Simulation summary

Q: What does r²SCAN give for Ti5Mn3 in P4/mmm?
A: The volume per atom is 14 Å3/atom.

Q: What does r2SCAN+U give for monoclinic BaCaMoF7 in No. 14?
A: The electron mass 10° off the a-axis is 19 mₑ and the electron effective mass along b is 31 mₑ.